GFN1-xTB (tight binding) run on HfGeSi4N8 (space group I-4), -4.5% biaxial strain in the (001) plane, other dimensions held finished: strain energy = 60.89 meV/atom, ⟨σ_∥⟩ (tension positive) = -20.98 GPa
SevenNet-l3i5+D3(BJ) (machine-learned potential) run on EuH2 (space group Pnma), (001) in-plane biaxial strain of -1.5% finished: strain energy = 1.532 meV/atom, ⟨σ_∥⟩ (tension positive) = -1.279 GPa
DFT (PBEsol) run on Mg4SSeTe2 (space group P-42m), (001) in-plane biaxial strain of +0.5% finished: strain energy = 0.164 meV/atom, ⟨σ_∥⟩ (tension positive) = 0.183 GPa
PET-OMat-S (machine-learned potential) run on ScAlO3 (space group C2/m), (001) in-plane biaxial strain of -1.5% finished: strain energy = 5.148 meV/atom, ⟨σ_∥⟩ (tension positive) = -5.212 GPa
PET-OMAD-S (machine-learned potential) run on Pb2ZrTiO6 (space group I4mm), (001) in-plane biaxial strain of +2% finished: strain energy = 7.324 meV/atom, ⟨σ_∥⟩ (tension positive) = 4.437 GPa
revPBE run on Ge2SSe, sheet, +4.8% biaxial strain in its plane (remark: doubtful: it relaxed to a cell whose proportions differ from the given one's by over 8%) finished: strain energy = 17.79 meV/atom, mean in-plane 2D stress (positive = tensile) = 1.218 N/m
BLYP run on Cs2AgSbCl6 double perovskite (space group Fm-3m), +3.6% shear strain between [110] and [001] finished: strain energy = 1.059 meV/atom, τ_shear = 0.267 GPa
SevenNet-0 (machine-learned potential) run on Hf2V (space group P-3m1), (0001) in-plane biaxial strain of -2% (remark: doubtful: it relaxed to a cell whose proportions differ from the given one's by over 8%) finished: strain energy = 10.21 meV/atom, ⟨σ_∥⟩ (tension positive) = -4.423 GPa
DFT-LDA run on gray antimony (Sb), (0001) in-plane biaxial strain of +1% finished: strain energy = 1.733 meV/atom, ⟨σ_∥⟩ (tension positive) = 1.001 GPa
DFT (PBEsol) run on Hf2TiSe6, sheet, -1% uniaxial strain in its plane, at right angles to a shortest lattice vector finished: strain energy = 0.775 meV/atom, 2D uniaxial stress σ (positive in tension) = -0.642 N/m
DFT (PBE) run on In2GaAlN4 (space group Pc), +1.6% biaxial strain in the (001) plane finished: strain energy = 6.912 meV/atom, ⟨σ_∥⟩ (tension positive) = 5.034 GPa
r²SCAN+D3(BJ) run on ordered AlP0.5As0.5 (space group R3m), +2% (0001) biaxial strain, out-of-plane dimension fixed finished: strain energy = 10.74 meV/atom, ⟨σ_∥⟩ (tension positive) = 3.909 GPa
rev-vdW-DF2 run on h-BN (space group P63/mmc), +1% uniaxial strain along [1-100] finished: strain energy = 2.239 meV/atom, σ (uniaxial, tension positive) = 8.242 GPa
MACE-MPA-0 (machine-learned potential) run on NaAgClBr (space group R3m), +3% (0001) biaxial strain, out-of-plane dimension fixed finished: strain energy = 7.228 meV/atom, ⟨σ_∥⟩ (tension positive) = 1.431 GPa
PET-OMat-S (machine-learned potential) run on AgGaSeTe (space group P3m1), -1.6% uniaxial strain along [0001] finished: strain energy = 0.984 meV/atom, σ (uniaxial, tension positive) = -0.796 GPa
SevenNet-l3i5 (machine-learned potential) run on ordered InP0.8As0.2 (space group Imm2), +3% [010] uniaxial strain finished: strain energy = 6.097 meV/atom, σ (uniaxial, tension positive) = 2.381 GPa